DFT results

amorphous phase of In-Ga-Zn-O with 3:1:2 cation stoichiometry, In atom (bonded to 6 O; 3.95 Å from the defect) at interstitial H (charge +1; as a hydroxyl; nearest metals Zn at 2.4 Å, In at 2.5 Å, Zn at 2.7 Å, In at 2.8 Å and Ga at 2.8 Å) / DFT-r2SCAN (remark: such values missed their lab check, which had only other elements; a learned potential made the glass) / C_Q(¹¹⁵In) -286 MHz / EFG asymmetry parameter η 0.40
amorphous In-Zn oxide (In:Zn = 1:2), In atom (with a share of the trapped electrons; neighbours O at 2.08, 2.09 and 2.15 Å; nearest metal In at 2.66 Å; 3.97 Å from the defect) at interstitial H (charge -1; as a hydroxyl; nearest metals Zn at 2.4 Å, Zn at 2.5 Å, In at 2.9 Å, Zn at 3.0 Å and In at 3.1 Å) / DFT-r2SCAN (remark: such values missed their lab check, which had only other elements; a learned potential made the glass; it may ionize in a larger cell; metals trap two of the electrons, and in HSE06 such forms are almost never as stable as charge +1; includes a lasting rearrangement of the glass) / C_Q(¹¹⁵In) -260 MHz / EFG asymmetry parameter η 0.68
amorphous In-Ga-Zn oxide (In:Ga:Zn = 3:1:1), In atom (bonded to 6 O; 3.72 Å from the defect) at an O vacancy holding one H (charge +1; as H on metal; the missing O was bonded to 4 In; nearest metals In at 2.1 Å, In at 2.3 Å, In at 2.3 Å, In at 2.5 Å and In at 3.1 Å) / LAK on r2SCAN geometries (remark: such values missed their lab check, which had only other elements; a learned potential made the glass) / C_Q(¹¹⁵In) -132 MHz
amorphous phase of In-Ga-Zn-O with 2:1:2 cation stoichiometry, In atom (bonded to 5 O; to 6 O without the defect; 2.73 Å from the defect) at an O vacancy (charge +2; the missing O was bonded to 2 In, 1 Ga and 1 Zn; nearest metals Ga at 1.6 Å, Zn at 1.9 Å, In at 2.5 Å, In at 2.7 Å and In at 3.3 Å) / LAK on r2SCAN geometries (remark: such values missed their lab check, which had only other elements; a learned potential made the glass; includes a lasting rearrangement of the glass) / C_Q(¹¹⁵In) -177 MHz
amorphous phase of In-Ga-Zn-O with 4:1:1 cation stoichiometry, In atom (bonded to 6 O; 3.26 Å from the defect) at interstitial H (charge -1; as a hydroxyl; nearest metals Ga at 2.4 Å, In at 2.7 Å, In at 2.7 Å, In at 2.9 Å and In at 3.1 Å) / LAK on r2SCAN geometries (remark: such values missed their lab check, which had only other elements; a learned potential made the glass; metals trap two of the electrons, and in HSE06 such forms are almost never as stable as charge +1; includes a lasting rearrangement of the glass) / C_Q(¹¹⁵In) 121 MHz
amorphous phase of In-Ga-Zn-O with 1:4:1 cation stoichiometry, In atom (bonded to 4 O at 2.02 to 2.08 Å), pristine, quenched model 6 / HSE06 on r2SCAN geometries (remark: such values missed their lab check, which had only other elements; a learned potential made the glass) / C_Q(¹¹⁵In) -188 MHz
amorphous phase of In-Ga-Zn-O with 3:2:1 cation stoichiometry, In atom (bonded to 5 O; 2.48 Å from the defect) at an O vacancy (charge 0; the missing O was bonded to 1 In, 1 Ga and 1 Zn; nearest metals Zn at 1.5 Å, Ga at 1.7 Å, In at 2.5 Å, In at 3.1 Å and Ga at 3.4 Å) / DFT-r2SCAN (remark: such values missed their lab check, which had only other elements; a learned potential made the glass) / C_Q(¹¹⁵In) 201 MHz / EFG asymmetry parameter η 0.50
amorphous phase of In-Ga-Zn-O with 10:1:1 cation stoichiometry, In atom (bonded to 5 O; 3.30 Å from the defect) at interstitial H (charge +1; as a hydroxyl; nearest metals In at 2.8 Å, In at 2.9 Å, In at 2.9 Å, In at 3.0 Å and In at 3.0 Å) / LAK on r2SCAN geometries (remark: such values missed their lab check, which had only other elements; a learned potential made the glass; includes a lasting rearrangement of the glass) / C_Q(¹¹⁵In) 211 MHz
amorphous InZnO_x (In/Zn = 5/1), In atom (with a share of the trapped electrons; neighbours O at 2.17, 2.24, 2.25 and 2.26 Å; nearest metal In at 2.86 Å; 1.8 Å from the defect) at an O vacancy with one H 2.1 Å away (charge -1; as H on metal; the missing O was bonded to 3 In; the metals nearest to the vacant site are In at 1.7 Å, In at 1.8 Å, In at 2.2 Å, In at 3.6 Å and In at 3.9 Å) / LAK on r2SCAN geometries (remark: such values missed their lab check, which had only other elements; a learned potential made the glass; the structure isn't a minimum in HSE06; metals trap two of the electrons, and in HSE06 such forms are almost never as stable as charge +1; the sign means little, as η is near 1) / C_Q(¹¹⁵In) -187 MHz / EFG asymmetry parameter η 0.97
amorphous In-Ga oxide (In:Ga = 2:1), In atom (bonded to 5 O at 2.05 to 2.21 Å), defect-free, quenched sample 7 / HSE06 on r2SCAN geometries (remark: such values missed their lab check, which had only other elements; a learned potential made the glass) / C_Q(¹¹⁵In) 190 MHz
a-In2O3, In atom (bonded to 6 O; 2.72 Å from the defect) at interstitial H (charge +1; as a hydroxyl; nearest metals In at 2.4 Å, In at 2.7 Å, In at 2.8 Å, In at 2.9 Å and In at 3.7 Å) / HSE06 on r2SCAN geometries (remark: such values missed their lab check, which had only other elements; a learned potential made the glass) / C_Q(¹¹⁵In) -162 MHz
amorphous phase of In-Ga-Zn-O with 2:3:1 cation stoichiometry, In atom (bonded to 5 O; 3.38 Å from the defect) at interstitial H (charge +1; as a hydroxyl; nearest metals Zn at 2.5 Å, In at 2.7 Å, Zn at 2.7 Å, In at 2.8 Å and Ga at 3.1 Å) / DFT-r2SCAN (remark: such values missed their lab check, which had only other elements; a learned potential made the glass; includes a lasting rearrangement of the glass) / C_Q(¹¹⁵In) 224 MHz / EFG asymmetry parameter η 0.76
amorphous In-Zn oxide (In:Zn = 2:1), In atom (with a share of the trapped electrons; neighbours O at 2.06, 2.14 and 2.16 Å; nearest metal Zn at 2.99 Å; 1.23 Å from the defect) at an O vacancy (charge 0; the missing O was bonded to 3 In and 1 Zn; nearest metals In at 1.2 Å, In at 2.2 Å, In at 2.4 Å, Zn at 2.6 Å and In at 3.6 Å) / LAK on r2SCAN geometries (remark: such values missed their lab check, which had only other elements; a learned potential made the glass; it may ionize in a larger cell) / C_Q(¹¹⁵In) -251 MHz / EFG asymmetry parameter η 0.70
amorphous InGaO_x (In/Ga = 3/1), In atom (bonded to 5 O at 2.02 to 2.28 Å), pristine, quenched model 8 / DFT-r2SCAN (remark: such values missed their lab check, which had only other elements; a learned potential made the glass) / C_Q(¹¹⁵In) -254 MHz / EFG asymmetry parameter η 0.70